Computed values

- Ca2ScPd3 (P4/mmm): r2SCAN resistivity times mean free path along worst axis 14.1 ×10⁻¹⁶ Ω m²
- CaY3In4 (R-3m): r2SCAN plasma frequency 3.50 eV, rms Fermi velocity 4.86 ×10⁵ m/s, resistivity times mean free path 22.8 ×10⁻¹⁶ Ω m², lowest plasma frequency 3.44 eV, highest plasma frequency 3.61 eV, resistivity times mean free path along best axis 20.3 ×10⁻¹⁶ Ω m²
- La12InGe5 (Immm): r2SCAN mean Bader charge (La) 0.86 e, mean Bader charge (In) -2.05 e, mean Bader charge (Ge) -1.66 e
- MgRhGa (I4mm): r2SCAN volume 15.3 Å³/atom